Calculated properties

With r²SCAN+SOC, we obtain for the Ta<sub>Hf</sub> defect in HfZr<sub>3</sub>WC<sub>5</sub> [R3m] (1 in 4) (remark: doubtful: the cells may differ in a second way, such as a distortion that only some of them made, so their differences needn't come from the stated change) a substitution energy E<sub>sub</sub> of 0.60 eV. With HSE06, we obtain for the H<sub>i</sub><sup>×</sup> defect in CsNaC<sub>2</sub> [Pbcm] (32-atom cell) a calculated maximum bandgap in the neighbourhood of the Fermi energy of 3.692 eV, a calculated energy of the lowest unoccupied state relative to the highest occupied state of 0.352 eV, a cell spin magnetic moment of 1 μB and a maximum spin magnetic moment on a single atom of 0.067 μB. Calculations on the N<sub>O</sub> defect (4-fold site) in Ti<sub>3</sub>O<sub>4</sub> [I4/mmm] (1 in 20) with N12 yield a density of electronic states g(E) within roughly 0.4 eV on either side of the Fermi level of 0.375 states/eV per atom. Calculations on the Lu<sub>Mg</sub> defect in AlB2-type MgB<sub>2</sub> (1 in 24) with GGA-PBEsol yield a density of electronic states g(E) within roughly 0.4 eV on either side of the Fermi level of 0.221 states/eV per atom. With LDA, we obtain for NaFeO<sub>2</sub> [Pc] a calculated maximum bandgap in the neighbourhood of the Fermi energy of 1.358 eV and a calculated energy of the lowest unoccupied state relative to the highest occupied state of 1.358 eV. With r²SCAN, we obtain for Mo substituting for Cr in BaCrO4 [I41/a] (1 in 10) a substitution energy E<sub>sub</sub> of -1.11 eV. With r²SCAN, we obtain for the (10-10) surface plane of Mg<sub>3</sub>RuPd<sub>2</sub>Sn<sub>3</sub> [P-62m] (13.1 Å film) an avg. NN distance r<sub>NN</sub> of 2.733 Å, a slab thickness between the outermost nuclei of 11.64 Å and a minimum nearest-neighbour distance of 2.676 Å. With HSEsol, we obtain for the Na<sub>Pd</sub><sup>×</sup> defect in a sheet of Na<sub>2</sub>PdCl<sub>6</sub> (36-atom cell) an electron affinity χ of 7.97 eV.